Ni(CO)4 adsorbed on Ni(111) was studied in rev-vdW-DF2 (remark: some starts fell apart, so it may be short-lived), where its shortest bond from adsorbate Ni to surface Ni equals 2.46 Å, its shortest bond from adsorbate C to surface Ni equals 1.81 Å, its longest Ni-C bond length within the adsorbate equals 2.03 Å and its longest C-O bond length within the adsorbate equals 1.18 Å.